Computed values

Q: What does DFT (r2SCAN) give for O at the Σ13 (510)[001] symmetric tilt grain boundary in bcc Mo (one solute atom per 0.76 nm²) (remark: not checked against measurements)?
A: The free surface segregation energy E_seg (bulk Mo interstitial reference, most stable site on either fracture surface, exothermic negative) is -4.23 eV.

Task: estimate the DFT (r2SCAN) result for B-segregated Mo(110)/TiN(001) coincidence interface (one solute atom per 0.84 nm², matched at 12:10 surface cells, rotated by 26.2°, TiN strained by -1.9% and -4.1%) (remark: not checked against measurements; an idealized interface, with no sites tried inside the TiN; the fracture surfaces are metastable).
Answer: free-surface segregation energy from an interstitial site in bulk Mo (negative if bound), solute on the TiN fracture surface 0.08 eV